Q: What does GGA-PBEsol give for CuAu-ordered Ga0.5Al0.5N (P = 6 GPa)?
A: The lowest zone-centre optic mode frequency (negative when imaginary) is 252.6 cm-1, the average lattice thermal conductivity at 300 K is 158.7 W/(m·K), the basal-plane (⊥ c) lattice thermal conductivity at T = 300 K is 173.9 W/(m·K), the phonon thermal conductivity along the c-axis at 300 K is 128.1 W/(m·K) and the isotropic average of the lattice thermal conductivity tensor at 300 K in the absence of isotopic disorder is 172.0 W/(m·K).

Q: What does B3PW91 give for double perovskite Ba2YSbO6?
A: The mean atomic volume is 15.0 Å³ per atom.

Q: What does r2SCAN+D3(BJ) give for orthorhombic BeCdSeTe (space group #25)?
A: The mean atomic volume is 25.0 Å³ per atom.

Task: estimate the r2SCAN meta-GGA result for Mg4VPAs6 (space group Cm).
Answer: formation energy per atom -0.35 eV per atom